Calculated properties

RbCu2VS4 [Ama2] by r2SCAN → n(Rb 4p) per atom summed over filled states 6.0, VBM-referenced center of mass of the occupied Rb 4p partial DOS -10.91 eV, n(Cu 3d) per atom summed over filled states 9.6, VBM-referenced center of mass of the occupied Cu 3d partial DOS -2.41 eV, n(V 3d) per atom summed over filled states 3.9, VBM-referenced center of mass of the occupied V 3d partial DOS -2.96 eV
Pt7BiSb2 [I4/mmm] by r2SCAN → imaginary dielectric function ε_2 (interband only) at 0.5 eV 74, imaginary dielectric function ε_2 (interband only) at 0.75 eV 73, imaginary dielectric function ε_2 (interband only) at 1 eV 61, imaginary dielectric function ε_2 (interband only) at 1.25 eV 47, imaginary dielectric function ε_2 (interband only) at 1.5 eV 37, imaginary dielectric function ε_2 (interband only) at 2 eV 24
BrHg3ITe2 [C2/m, No. 12] by r2SCAN+rVV10 → elastic constant C11 31.8 GPa, elastic constant C12 16.3 GPa, elastic constant C13 19.7 GPa, elastic constant C22 28.0 GPa, elastic constant C23 21.0 GPa, elastic constant C33 35.7 GPa
CoRhW2 [I4/mmm, No. 139] by r2SCAN → Co-projected spin moment magnitude from a calculation with spin-orbit coupling 0.96 μ_B
Ag2BaF8Pb [I-4, No. 82] by r2SCAN → splitting of the top two valence bands 0.05 eV
F6NiSc [R-3, No. 148] by r2SCAN+U → mean Ni spin magnetic moment including the spin polarization it induces 3 μ_B
S2TiV [Pmma, No. 51] by r2SCAN → elastic constant C44 48.8 GPa, elastic constant C55 104 GPa, elastic constant C66 109 GPa
IrLa6Pt2Ru [R3, No. 146] by r2SCAN → DOS at E_F with SOC 0.68 per eV per atom, atomisation energy per atom including spin-orbit effects 5.32 eV per atom